KAgHfF6 (potassium silver hafnium fluoride) (space group P312, no. 149), neutral interstitial Ag, 27-atom cell / PBEsol / net spin magnetization integrated over the cell: 0.927 Bohr magnetons / maximum local spin moment: 0.161 Bohr magnetons
FePt2 intermetallic (space group I4/mmm, no. 139), (001) surface, 11.3 Å film / LDA / net magnetic moment μ: 1.23 Bohr magnetons per atom